Simulation summary

amorphous HfO2 with 6.7 OH per nm², reaction O-H* + HfCp2Cl2 → O-Hf(C5H5)Cl2* + CpH (HfCp2Cl2 = dichlorobis(cyclopentadienyl)hafnium) at a full inhibitor layer of bis(dimethylamino)dimethylsilane (bound by SiMe2(NMe2)2 + H* → SiC4H12N* + C2H7N; 1.7 per nm²), 1.19 nm² cell, gas at 10 Pa | transition-state theory on HSE06-D3(BJ)//r2SCAN+rVV10 (remark: not checked against measurements; from a constrained structure, not a true saddle; one patch of a glass that a learned potential made; with estimated vibrations) | log10 of the forward rate constant from the adsorbed state (s⁻¹) at 250 °C -13.7